{"compound": "initially clean Ru(10-10) after adsorption of 13.1 Cl atoms per nm²", "system": "0.92 nm² surface cell", "method": "r2SCAN+rVV10", "remark": "a rebuilt layer, which a real surface needn't reach; r2SCAN+rVV10's magnetism here may be an artefact", "initial mean Bader charge of surface Ru later bonded to 1 added Cl [e]": -0.03, "mean Bader charge of surface Ru bonded to 1 added Cl, after modification [e]": 0.16, "pre-modification average Ru–Ru back-bond distance (bonds that remain unbroken) at surface Ru sites that bind 1 added Cl [Å]": 2.643, "avg. Ru-Ru back bond length, modified surface, intact bonds, surface Ru with 1 added Cl [Å]": 2.642}
{"compound": "cassiterite (SnO2)", "system": "Zn-F pair (ZnSn–FO), charge 0, spin 1/2, about Cs symmetry, nucleus: Sn with 6 O at 1.99 to 2.16 Å, 2.16 Å from the atom with the most spin", "method": "r2SCAN on HSE06 geometries", "integrated spin magnetization in the atom's Voronoi volume [electrons]": -0.007}
{"compound": "bare CoSi2(111), ending in a Si-Co-Si trilayer", "system": "Cl atom (bonded to Si of the surface; one of 2 alike) of reacted NbCl5 (split into Cl3Nb (on Co and Si) and 2 × Cl (on Si)), coverage 0.91 per nm²", "method": "PBEsol ΔSCF on r2SCAN+rVV10 geometries", "remark": "not checked against measurements; other products may be lower", "ΔEB(Cl 2p3/2) + Φ(adsorbate-free surface), relative to the average over 5 Cl bonded to Nb in gaseous NbCl5 [eV]": -2.34}
{"compound": "hexagonal Os", "space_group": "P63/mmc, #194", "system": "interstitial C diffusion, along [001], the fastest diffusion direction", "method": "RPBE + harmonic transition-state theory on rescaled r2SCAN geometries and vibrations", "remark": "the same calculation in r2SCAN missed its lab check on diffusivities", "log₁₀ D (D in m²/s) at 100 °C": -24.8, "log₁₀ D (D in m²/s) at 400 °C": -16.5, "log₁₀ D (D in m²/s) at 800 °C": -12.7, "diffusion activation energy Q (from the slope of the Arrhenius plot at 400 °C) [eV]": 1.36, "log10 of the diffusion pre-exponential factor D0 (m²/s) at 400 °C": -6.3}
{"compound": "hydroxylated (101) face of α-cristobalite SiO2 with 4.9 OH nm⁻² present as single silanols", "system": "band of the antisymmetric C-H stretch of CH2 bonded to C and N (2 modes per cell) at the reacting site after the step O-SiMe3* + SiH2(NEt2)2 → O-SiH2(NEt2)* + SiMe3(NEt2) (earlier: SiMe3(NMe2) binds at O-H and loses NMe2 as HNMe2), cell area 1.6 nm²", "method": "r2SCAN+rVV10", "remark": "not checked against measurements; the product may have lower forms", "absolute IR intensity A per cell (E-field perpendicular to the surface) [km/mol]": 0.8}
{"compound": "adsorbate-free GaSb(110)", "system": "etch step HF(g) → F (on 1 Ga) + H (on 1 Sb) (HF splitting its H-F bond, starting over Ga and Sb), 1.58 nm² surface cell", "method": "r2SCAN+rVV10", "remark": "not checked against measurements", "Ea (from the adsorbed state) [eV]": 0.50, "transition-state energy relative to the separated reactants [eV]": 0.04, "reverse activation energy [eV]": 0.51}
{"compound": "α-Al2O3", "space_group": "R-3c", "system": "La on Al's site next to Zr on Al's site, charge -1, spin 1, about C1 symmetry, nucleus: Zr with 6 O at 2.08 to 2.24 Å, part of the defect and with the most spin", "method": "HSE06 hybrid DFT", "remark": "hardly checked against measurements for such a metal; the orbital term is left out, and may be large; the isotropic part lacks core polarization", "⁹¹Zr anisotropic hyperfine coupling constant b (A∥ = a + 2b) [MHz]": -12.4}
{"compound": "monoclinic (P21/c) Hf0.5Zr0.5O2 with Ba on 3.12% of the cation sites and W on 3.12% of the cation sites", "system": "stress-free, one quasi-random Hf15Zr15BaWO64 cell", "method": "DFT (PBEsol)", "remark": "not checked against measurements", "energy relative to the polar o-phase (Pca2_1) [meV per formula unit]": -42.8}
{"compound": "reaction Si2H6* → SiH3SiH2* + H* on Ni/Si-terminated NiSi(111) precovered with 1.9 (Cp) per nm²", "system": "surface cell area 1.54 nm²", "method": "harmonic transition-state theory on optB88-vdW//rev-vdW-DF2", "remark": "the same calculation in rev-vdW-DF2 missed its lab check on clean surfaces' barriers; getting through the layer probably has a higher barrier", "log10 k_fwd (s⁻¹) at 200 °C": 9.6, "log10 k_fwd (s⁻¹) at 300 °C": 9.8, "log10 k_fwd (s⁻¹) at 400 °C": 10.0, "lg(k_rev/s⁻¹) at 300 °C, site-normalised, unit coverages": -0.8, "log10 of the probability of reaction per impinging gas molecule at 300 °C, provided the layer does not block it": -0.5}
{"compound": "tetragonal SrTiO3(001) (SrO termination), clean at the outset, carrying 9.9 adsorbed HF per nm²", "system": "1.21 nm² surface cell", "method": "r2SCAN+rVV10", "remark": "a rebuilt layer, which a real surface needn't reach", "initial mean Bader charge of surface Ti later bonded to 1 added F [e]": 2.32, "mean Bader charge of surface Ti bonded to 1 added F, after modification [e]": 2.34, "mean Ti–O back-bond length before modification, for back bonds that stay intact, surface Ti bonded to 1 of the added F [Å]": 1.957, "avg. Ti-O back bond length, modified surface, intact bonds, surface Ti with 1 added F [Å]": 1.930}
{"compound": "amorphous ternary oxide containing indium and zinc in a mole ratio of 1 to 3", "system": "O atom (bonded to 1 In and 3 Zn at 1.92 to 2.15 Å), melt-quench model no. 6, without defects", "method": "r2SCAN with semicore states", "remark": "such values missed their lab check; a learned potential made the glass", "nuclear quadrupole coupling constant C_Q of ¹⁷O [MHz]": 0.72}
{"compound": "Ga vacancy near the interface of SiO2 on the polar faces of GaN", "system": "depth 3.3 Å in GaN, interface 1 = Ga-polar (0001) GaN meeting SiO2, 4 N nearest neighbours", "method": "HSE06 hybrid DFT", "remark": "one site in one model; a metastable level; a broken-symmetry spin state; this method missed its lab check", "position of the vertical +1 → 0 level above the top of the valence band of GaN [eV]": 1.05, "energy gained by relaxing the defect in charge state 0 from the geometry of charge state +1 [eV]": 0.53, "ΔQ (+1/0) [amu^½ Å]": 5.1}
{"compound": "N absorbed interstitially beneath the Si-terminated (021) surface of C49 TiSi2", "system": "axes a < c < b, the most weakly bound atom of an adsorbed layer of 9.8 N atoms/nm² (8 per cell), with the others left on the surface, most stable site 2.37 to 4.73 Å deep", "method": "BEEF-vdW on rescaled rev-vdW-DF2 geometries", "remark": "the same calculation in rev-vdW-DF2 missed its lab check on pure metals; the real surface would probably be partly covered by its own adatoms; the layer reconstructs the surface, and other reconstructions may be lower; reference state: metastable, as a structure with one of the layer's atoms under the surface lies lower", "energy relative to the N adatom [eV]": 1.55}
{"compound": "Cl abstraction by adsorbed Al(CH3CH(CH2)CH3)2 from CuCl* to form Al(CH3CH(CH2)CH3)2Cl* and Cu* over θ phase CuAl2(101) terminated by Al and Cu", "method": "r2SCAN+rVV10//rev-vdW-DF2", "remark": "the same calculation in rev-vdW-DF2 missed its lab check; the saddle is only one stage's, and another may be higher; DFT didn't follow the whole path", "E_act vs. separately adsorbed reactants [eV]": 0.06}
{"compound": "gaseous AsMe2(NHtBu)", "system": "name: (tert-butylamino)dimethylarsine", "method": "binary-encounter-Bethe (BEB) theory on G0W0 levels//ωB97X-D3(BJ)", "remark": "not checked against measurements", "total EI cross section (70 eV) [Å²]": 25.3, "total EI cross section (100 eV) [Å²]": 24.3, "total EI cross section (200 eV) [Å²]": 18.9, "total EI cross section (500 eV) [Å²]": 10.9, "total EI cross section (1000 eV) [Å²]": 6.54}
{"compound": "cubic Au", "space_group": "Fm-3m, #225", "system": "interstitial Au at the dislocation whose line lies at 60° to its 1/2⟨110⟩ Burgers vector, b = 1/2⟨110⟩, line direction ⟨110⟩, slip plane (111), defect spacing of 8.7 Å along the line", "method": "DFT (PBEsol)", "remark": "the same calculation in r2SCAN missed its lab check in other metals; may not be converged with the cell's size", "dislocation binding energy Eb (Eb > 0 means attraction) [eV]": 2.38}